Simulation summary

## melt-quenched amorphous InGaZnO4 (quench rate 270 K/ps), O atom (bonded to 2 In and 1 Ga at 1.80 to 2.19 Å), defect-free, quenched sample 5
HSE06 on r²SCAN geometries results
remark: such values missed their lab check; a learned potential made the glass
electric quadrupole coupling constant C_Q of the O-17 nucleus: 4.30 MHz

## OH-terminated amorphous SiO2 (4.1 OH nm⁻²), band of the bend of OH bonded to Si (mixed with the Si-O stretch of OH bonded to Si; motion of the slab's own bonds; the lower in wavenumber of 2 such; one mode per cell) at the reacting site before the step O-H* + O-SiH3* → (O)2SiH2* + H2 (earlier: SiH3(NiPr2) binds at O-H and loses NiPr2 as HNiPr2), 1.5 nm² cell
rev-vdW-DF2 results
remark: not checked against measurements; one small patch, and a learned potential made the glass
per-cell infrared absorption intensity for light polarized normal to the surface: 8.4 km/mol